Calculated properties

bare Cu(100) substrate, ordered monolayer of the thiol C8H18S (R-SH → RS* + ½ H2, R = octyl), packing density 5.26 molecules/nm², 2 per supercell / rev-vdW-DF2 (remark: not checked against measurements) / work function of the surface without the monolayer 4.82 eV